{"compound": "single Ta atom adsorbed at an A-type, square-microfaceted step of Cu(111)", "method": "transition-state theory on PBEsol with r2SCAN+rVV10's prefactor", "remark": "the same calculation in r2SCAN+rVV10 missed its lab check on barriers; the adatom is metastable, as it's lower once it enters or rearranges the surface; functionals disagree on its spin; the prefactor is assumed, and may be tenfold off; only a scale, as the barrier is under 3 kT", "exchange-mediated step-descent rate per path, 25 °C [s⁻¹]": 1.4e+12, "exchange-mediated step-descent rate per path, 100 °C [s⁻¹]": 1.4e+12, "exchange-mediated step-descent rate per path, 250 °C [s⁻¹]": 1.5e+12, "exchange-mediated step-descent rate per path, 400 °C [s⁻¹]": 1.5e+12}
{"compound": "a single Au adatom at a close-packed step of V(110)", "method": "transition-state theory on r2SCAN+rVV10 with PBEsol's prefactor", "remark": "this method missed its lab check on barriers; the prefactor is assumed, and may be tenfold off", "exchange-mediated step-descent rate per path, 25 °C [s⁻¹]": 2.8e+07, "exchange-mediated step-descent rate per path, 100 °C [s⁻¹]": 2.3e+08, "exchange-mediated step-descent rate per path, 250 °C [s⁻¹]": 2.6e+09, "exchange-mediated step-descent rate per path, 400 °C [s⁻¹]": 9.8e+09}
{"compound": "lone Hf adatom at an A-type step edge on the Hf(0001) surface", "method": "transition-state theory on r2SCAN+rVV10 with PBEsol's prefactor", "remark": "this method missed its lab check on barriers; the slab's magnetism may be an artefact; the prefactor is assumed, and may be tenfold off", "exchange-mediated step-descent rate per path, 25 °C [s⁻¹]": 0.52, "exchange-mediated step-descent rate per path, 100 °C [s⁻¹]": 150, "exchange-mediated step-descent rate per path, 250 °C [s⁻¹]": 100000, "exchange-mediated step-descent rate per path, 400 °C [s⁻¹]": 3.6e+06}
{"compound": "single Mo adatom at a B step (with a triangular microfacet) of fcc Co(111)", "method": "transition-state theory on RPBE", "remark": "the same calculation in r2SCAN+rVV10 missed its lab check on barriers; the adatom is metastable, as it's lower once it enters or rearranges the surface; functionals disagree on its spin; the prefactor is assumed, and may be tenfold off; only a scale, as the barrier is under 3 kT", "exchange-mediated step-descent rate per path, 250 °C [s⁻¹]": 3.7e+11, "exchange-mediated step-descent rate per path, 400 °C [s⁻¹]": 5.9e+11}
{"compound": "single Mo atom adsorbed at an A-type, square-microfaceted step of Re(0001)", "method": "transition-state theory on r2SCAN+rVV10", "remark": "this method missed its lab check on barriers; the prefactor is assumed, and may be tenfold off", "exchange-mediated step-descent rate per path, 25 °C [s⁻¹]": 8.8, "exchange-mediated step-descent rate per path, 100 °C [s⁻¹]": 1800, "exchange-mediated step-descent rate per path, 250 °C [s⁻¹]": 820000, "exchange-mediated step-descent rate per path, 400 °C [s⁻¹]": 2.4e+07}
{"compound": "single Ag adatom at a densely packed step edge of Nb(110)", "method": "transition-state theory on RPBE with PBEsol's prefactor", "remark": "the same calculation in r2SCAN+rVV10 missed its lab check on barriers; the slab's magnetism may be an artefact; the prefactor is assumed, and may be tenfold off", "exchange-mediated step-descent rate per path, 25 °C [s⁻¹]": 1.8e-06, "exchange-mediated step-descent rate per path, 100 °C [s⁻¹]": 0.0067, "exchange-mediated step-descent rate per path, 250 °C [s⁻¹]": 78, "exchange-mediated step-descent rate per path, 400 °C [s⁻¹]": 14000}
{"compound": "single Zn atom adsorbed at an A-type, square-microfaceted step of Rh(111)", "method": "transition-state theory on RPBE with PBEsol's prefactor", "remark": "the same calculation in r2SCAN+rVV10 missed its lab check on barriers; the prefactor is assumed, and may be tenfold off", "exchange-mediated step-descent rate per path, 25 °C [s⁻¹]": 1.4, "exchange-mediated step-descent rate per path, 100 °C [s⁻¹]": 390, "exchange-mediated step-descent rate per path, 250 °C [s⁻¹]": 240000, "exchange-mediated step-descent rate per path, 400 °C [s⁻¹]": 8.2e+06}
{"compound": "a single Ni adatom at a B step (with a triangular microfacet) of Ag(111)", "method": "transition-state theory on r2SCAN+rVV10", "remark": "this method missed its lab check on barriers; the prefactor is assumed, and may be tenfold off; only a scale, as the barrier is under 3 kT", "exchange-mediated step-descent rate per path, 100 °C [s⁻¹]": 1.6e+11, "exchange-mediated step-descent rate per path, 250 °C [s⁻¹]": 3.4e+11, "exchange-mediated step-descent rate per path, 400 °C [s⁻¹]": 5.1e+11}